Cu4In4SeS7 (Imm2, orthorhombic); DFT (r2SCAN); density 4.884 g/cm³; mean distance to the nearest neighbour 2.361 Å; lattice constant a 7.906 Å; lattice constant b 7.913 Å; lattice constant c 11.05 Å; mean distance from S to its 4 nearest neighbours 2.403 Å
La2Ni2GeAs (P-6m2, hexagonal), cerium incorporated on the lanthanum sublattice, 1 in every 8 substituted; DFT (r2SCAN); density of states within about 0.4 eV of the Fermi level 0.875 states/eV per atom
BaIn3Bi (I4mm, tetragonal), (100) face, 7.3 Å thin film; DFT (r2SCAN) (remark: doubtful: the cells may differ in a second way, such as a distortion that only some of them made, so their differences needn't come from the stated change); density of states within about 0.2 eV of the Fermi level 0.462 states/eV per atom
Sn2S3Te (P3m1); rev-vdW-DF2; density of states within about 0.4 eV of the Fermi level 0.295 states/eV per atom
Cr3Mo3Ge2 (R32, rhombohedral); DFT (r2SCAN); lattice constant a 6.735 Å; lattice constant c 8.223 Å; density 9.085 g/cm³; mean distance to the nearest neighbour 2.435 Å; mean distance from Mo to its 14 nearest neighbours 2.768 Å
RhPt2Zn, (100)-oriented slab, approximately 8 Å in thickness, {110}-oriented in the parent tetragonal frame, palladium in place of the outermost platinum; DFT (PBEsol); theoretical band gap 0.00 eV
Ag3Cu7 (P4/mmm, tetragonal), (110) face, 8.0 Å thin film; hybrid DFT (HSE06); work function 4.42 eV
HfTi3Ge2 (Fmm2); MS-PBEl; density of states within about 0.4 eV of the Fermi level 0.923 states/eV per atom
Co5Si3 (P6_3/mcm, hexagonal); hybrid DFT (HSE06); density of states within about 0.4 eV of the Fermi level 0.272 states/eV per atom; spin polarisation near the Fermi level -48.52 %; largest spin moment on one atom 1.563 μB
Li2TlCl3 (Immm), (010) surface, 5.1 Å film; vdW-DF-C09; ionization energy 6.80 eV
PtPdCu2 (Fm-3m, cubic); DFT (r2SCAN); density of states within about 0.2 eV of the Fermi level 1.139 states/eV per atom; mean Fermi velocity 2.137 10⁵ m/s
V2CS2 (R-3m, rhombohedral); rVV10; density of states within about 0.4 eV of the Fermi level 0.408 states/eV per atom